Calculations on Fm3̄m NaCl (110) on top of Pnnm InS (101), lattice match 4 with r2SCAN+rVV10 with HSE06 band edges yield a valence offset (film less substrate) of -2.61 eV and a conduction offset (film less substrate) of 2.19 eV. With r2SCAN+rVV10 with HSE06 band edges, we obtain for P4mm BaTiO₃ (110) on top of I4/mmm Ba₂ZrO₄ (001) a valence offset (film less substrate) of -1.02 eV and a conduction offset (film less substrate) of -2.34 eV. Calculations on Fm3̄m Mg₂Si (110) on top of Fm3̄m NaI (110), lattice match 2 with r2SCAN+rVV10 with HSE06 band edges yield a valence offset (film less substrate) of 2.83 eV and a conduction offset (film less substrate) of -1.10 eV. With r2SCAN+rVV10 with HSE06 band edges, we obtain for Fd-3m MgAl2O4(111) on Pmc21 AlGaN2(100) [wurtzite (11-20)] a valence offset (film less substrate) of -0.982 eV and a conduction offset (film less substrate) of 1.90 eV. Calculations on Fm3̄m NaCl (100) on top of P6₃/mmc WSe₂ (0001) with r2SCAN+rVV10 with HSE06 band edges yield a valence offset (film less substrate) of -2.48 eV and a conduction offset (film less substrate) of 2.79 eV. Calculations on Pca2₁ ZrO₂ (110) on top of Fm3̄m PbS (110) with r2SCAN+rVV10 with HSE06 band edges yield a valence offset (film less substrate) of -2.91 eV and a conduction offset (film less substrate) of 2.15 eV. With r2SCAN+rVV10 with HSE06 band edges, we obtain for F-43m GaAs(110) on P-3m1 Ba3MgNb2O9(11-20) a valence offset (film less substrate) of 3.51 eV and a conduction offset (film less substrate) of 0.553 eV. Calculations on Fm-3m PbS(100) on P4/nmm SnO(001) with r2SCAN+rVV10 with HSE06 band edges yield a valence offset (film less substrate) of 0.00657 eV and a conduction offset (film less substrate) of 0.208 eV.